Computed values

AlO4Ta (I41/a) | r2SCAN | electronic dielectric constant 4.66 | minimum optical phonon frequency at q = 0 168 cm-1 | maximum zone-center phonon frequency with LO-TO splitting 892 cm-1 | average polar-mode frequency ⟨ω⟩ 246 cm-1
Al6As2BiGa4Sb7 (P1) | r²SCANh | electronic dielectric constant 11.16 | minimum optical phonon frequency at q = 0 56 cm-1 | maximum zone-center phonon frequency with LO-TO splitting 348 cm-1